Compound & Symmetry & Theory & Result & observed \\
\hline
cubic boron monoarsenide & F$\bar{4}$3m & vdW-DF-cx & TO phonon at Γ 685 cm⁻¹ & zone-centre TO phonon = 695 cm⁻¹ (zinc blende, Raman scattering) \\
D022 titanium trialuminide & I4/mmm & HSE06 & formation energy -0.43 eV per atom & formation enthalpy = -34 kcal/mol \\